First-principles data

We ran optB86b-vdW on r2SCAN geometries on the Mo interstitial (Mo_i) in Ta2C in P-3m1, No. 164 (remark: not checked against measurements) and found that its dissolution energy of Mo, referenced to bulk Mo is 7.20 eV.
We ran r2SCAN on Ag on C's site in Ti2CN in I41/amd (an ordered alloy) (remark: not checked against measurements) and found that its defect formation energy of dissolved Ag, carbon chemical potential from diamond, Ag from its bulk is 6.66 eV.
We ran r2SCAN on r2SCAN+rVV10 geometries on one He atom in low-k organosilicate glass (SiCOH) with a 1:1 CH3:Si ratio (Si22C22O33H66 supercell) (lowest-energy solute site in one amorphous cell, centred 2.73 Å from the nearest atom of the solute-free host, minimum solute–host separation r(He–H) = 2.74 Å) (remark: not checked against measurements; the glass is a bond-switching model) and found that its binding energy of the dissolved species in the host (free gas as zero, negative if bound) is 0.00 eV.
We ran rev-vdW-DF2 on r2SCAN+rVV10 geometries on one Kr atom in amorphous SiO2 of ordinary density, built by bond switching (at one cell's lowest site, centred 3.25 Å from the nearest atom of the undisturbed glass, closest contact Kr to O 3.27 Å) (remark: not checked against measurements; the glass is a bond-switching model) and found that its binding energy of the dissolved species in the host (free gas as zero, negative if bound) is -0.30 eV.
When one CO molecule in a-SiO2 (1 OH per 6 Si, Si36O75H6 supercell) (lowest-energy solute site in one amorphous cell, centred 3.27 Å from the nearest atom of the solute-free host, minimum solute–host separation r(C–O) = 3.13 Å) is calculated with r2SCAN+rVV10 (remark: not checked against measurements; the glass is a bond-switching model), the binding energy of the dissolved species in the host (free gas as zero, negative if bound) is -0.36 eV and the change in zero-point energy on dissolution is 0.03 eV.
When the F interstitial (F_i) in Ir in Fm-3m, No. 225 (minimum-energy position, CN = 4 (F–Ir), via dissociation of HF into dissolved F and free H2) is calculated with r2SCAN (remark: not checked against measurements), the solution energy E_sol excluding zero-point energy is 6.88 eV and the dissolution energy including zero-point vibrational energy is 6.86 eV.
When Ca_i in amorphous InGaZnO4 (defect charge +2, E_F at mid-gap, mean over cells (lowest-energy site in each)) is calculated with r2SCAN (remark: not checked against measurements; a learned potential made the glass), the E_sol (ref. bulk Ca) is -6.05 eV and the dissolution energy with respect to a free Ca atom is -8.15 eV.
When one H2O molecule in amorphous SiOₓ with x = 1.5 (modelled as Si44O66) (at one cell's lowest site, centred 2.78 Å from the nearest atom of the undisturbed glass, closest contact H to O 2.02 Å) is calculated with r2SCAN+rVV10 (remark: not checked against measurements; the glass is a bond-switching model), the binding energy of the dissolved species in the host (free gas as zero, negative if bound) is -0.65 eV and the change in zero-point energy on dissolution is 0.09 eV.
We ran r2SCAN+rVV10 on one HCl molecule in amorphous silicon oxycarbide with 9% C and no H (modelled as Si42C10O64) (at one cell's lowest site, centred 3.29 Å from the nearest atom of the undisturbed glass, closest contact H to O 2.17 Å) (remark: not checked against measurements; the glass is a bond-switching model; for the intact gas, which may also react with the glass) and found that its binding energy of the dissolved species in the host (free gas as zero, negative if bound) is -0.49 eV and its change in zero-point energy on dissolution is 0.04 eV.
When one CO molecule in a-Si4O5N2 (lowest-energy solute site in one amorphous cell, centred 2.86 Å from the nearest atom of the solute-free host, minimum solute–host separation r(C–O) = 2.70 Å) is calculated with r2SCAN on r2SCAN+rVV10 geometries (remark: not checked against measurements; a learned potential made the glass; for the intact gas, which may also react with the glass), the binding energy of the dissolved species in the host (free gas as zero, negative if bound) is 0.13 eV.
When one N2 molecule in a-ZrO2 (lowest-energy solute site in one amorphous cell, centred 2.01 Å from the nearest atom of the solute-free host, minimum solute–host separation r(N–Zr) = 2.41 Å) is calculated with r2SCAN on r2SCAN+rVV10 geometries (remark: not checked against measurements; a learned potential made the glass; for the intact gas, which may also react with the glass), the binding energy of the dissolved species in the host (free gas as zero, negative if bound) is 1.32 eV.
When Mo_i in amorphous Nb2O5 (defect charge +6, E_F at mid-gap, mean over cells (lowest-energy site in each)) is calculated with HSE06 on r2SCAN geometries (remark: not checked against measurements; a learned potential made the glass), the dissolution energy with respect to a free Mo atom is -11.35 eV.
We ran r2SCAN on B_i in amorphous Ru50Ta50 (inserted into the largest voids, then relaxed, average over sites) (remark: not checked against measurements; a learned potential made the glass) and found that its E_sol (ref. bulk B) is -1.14 eV and its solution energy at the transition state of the lowest-barrier hop (bulk B reference) is -0.01 eV.
When an extra Li atom in amorphous Nb2O5 (charge +1, Fermi level at mid-gap, mean over cells' lowest sites) is calculated with PBEsol on r2SCAN geometries (remark: not checked against measurements; a learned potential made the glass), the E_sol (ref. bulk Li) is -3.44 eV and the dissolution energy with respect to a free Li atom is -5.12 eV.
When a Ru substitutional (Ru_Ta) in Ta in P42/mnm, No. 136 (energetically preferred site among the inequivalent ones) is calculated with RPBE on r2SCAN geometries (remark: not checked against measurements), the dissolution energy of Ru, referenced to bulk Ru is -0.99 eV.
We ran r2SCAN+rVV10 on rescaled r2SCAN geometries on B bound to the Al vacancy in AlRu in Pm-3m, No. 221 (B neighbouring 8 Ru and 6 Al, vacancy creation included, B from B2H6 precursor giving off H2, Al removed to its elemental phase) (remark: not checked against measurements) and found that its solution energy E_sol excluding zero-point energy is 2.22 eV and its impurity solution energy after r2SCAN zero-point correction is 1.82 eV.
When N-site Co (Co_N) in Ti2N in P42/mnm, No. 136 (element-rich limits at μ_i = μ_i(pure element) or where a vacancy formation energy reaches zero, other compounds neglected) is calculated with PBEsol on r2SCAN geometries (remark: not checked against measurements), the dissolution energy of Co from bulk Co (Ti-rich) is 1.82 eV and the dissolution energy of Co from bulk Co (N-rich) is 6.24 eV.
When Al_i in amorphous Ni50Ta50 (inserted into the largest voids, then relaxed, average over sites) is calculated with PBEsol on r2SCAN geometries (remark: not checked against measurements; a learned potential made the glass), the E_sol (ref. bulk Al) is 0.00 eV and the solution energy at the transition state of the lowest-barrier hop (bulk Al reference) is 1.13 eV.
When Hf-site Zn (Zn_Hf) in HfN in Fm-3m, No. 225 (element-rich limits at μ_i = μ_i(pure element) or where a vacancy formation energy reaches zero, other compounds neglected) is calculated with r2SCAN (remark: not checked against measurements), the dissolution energy of Zn from bulk Zn (Hf-rich) is 2.74 eV and the dissolution energy of Zn from bulk Zn (N-rich) is 1.85 eV.
When Al-site W (W_Al) in AlTi2N in P63/mmc, No. 194 is calculated with optB86b-vdW on r2SCAN geometries (remark: not checked against measurements), the W impurity formation energy, referenced to bulk W and bulk Al is 1.64 eV.
When Mo-site Ag (Ag_Mo) in MoSi2 in I4/mmm, No. 139 is calculated with r2SCAN (remark: not checked against measurements; may not be converged with the cell's size), the Ag impurity formation energy, referenced to bulk Ag and bulk Mo is 4.50 eV.
We ran optB86b-vdW on r2SCAN geometries on Ni-site Ge (Ge_Ni) in NiSi in Pnma, No. 62 (element-rich limits at μ_i = μ_i(pure element) or where a vacancy formation energy reaches zero, other compounds neglected) (remark: not checked against measurements) and found that its dissolution energy of Ge from bulk Ge (Ni-rich) is 3.41 eV and its dissolution energy of Ge from bulk Ge (Si-rich) is 2.43 eV.
We ran RPBE on rescaled r2SCAN geometries on P trapped at a vacancy of Al in CuAl2 in I4/mcm (P next to 2 Cu and 4 Al, including the vacancy's formation, P taken from PH3 with release of H2, removed Al referred to the pure element) (remark: not checked against measurements) and found that its solution energy E_sol excluding zero-point energy is 0.63 eV and its impurity solution energy after r2SCAN zero-point correction is 0.44 eV.
We ran PBE0-D3(BJ) on r2SCAN+rVV10 geometries on one H2O molecule in amorphous Si52N56H16 (a model of Si-rich SiN:H at 13 at.% H concentration) (lowest-energy solute site in one amorphous cell, centred 2.32 Å from the nearest atom of the solute-free host, minimum solute–host separation r(H–N) = 1.83 Å) (remark: not checked against measurements; the glass is a bond-switching model; for the intact gas, which may also react with the glass) and found that its binding energy of the dissolved species in the host (free gas as zero, negative if bound) is -0.56 eV.